With hybrid DFT (HSE06), we obtain for Sc$_3$Se$_2$S$_2$ in C2/m (+2% equibiaxial strain in (001)) (remark: without LO-TO splitting) a maximum zone-center phonon frequency (no LO-TO splitting) of 306 1/cm.
Calculations on MgTi4InN2 in P-6m2 with PET-MAD-S 1.6 (machine-learned potential) (remark: without LO-TO splitting) yield a maximum zone-center phonon frequency (no LO-TO splitting) of 574 1/cm.
With EAM (force field), we obtain for ZrPd3Au2 in Cmmm (-2% biaxial strain in the (001) plane) (remark: without LO-TO splitting) a maximum zone-center phonon frequency (no LO-TO splitting) of 195 1/cm.
With rVV10, we obtain for BaGe$_2$I$_6$ in R$\bar{3}$m (remark: without LO-TO splitting) a maximum zone-center phonon frequency (no LO-TO splitting) of 156 1/cm.
With DFT (PBEsol), we obtain for ScSbS in P4/nmm (remark: without LO-TO splitting) a maximum zone-center phonon frequency (no LO-TO splitting) of 319 1/cm.
With DFT (LDA), we obtain for Hg$_2$Cd$_2$STe$_3$ in P3m1 (remark: without LO-TO splitting) a maximum zone-center phonon frequency (no LO-TO splitting) of 268 1/cm.
With DFT (PBEsol), we obtain for VLiMgO$_4$ in Cmcm (at p = 2.5 GPa) (remark: without LO-TO splitting) a maximum zone-center phonon frequency (no LO-TO splitting) of 914 1/cm.
With hybrid DFT (HSE06), we obtain for MgCsRbBrCl$_3$ in I4mm (under biaxial strain of +3% in the (001) plane, other dimensions fixed) (remark: without LO-TO splitting) a maximum zone-center phonon frequency (no LO-TO splitting) of 283 1/cm.